DFT results

* ZrAgYS4 (Imma, No. 74): vdW-DF (remark: doubtful: it includes the strain energy of another functional's geometry) E_f -1.66 eV atom⁻¹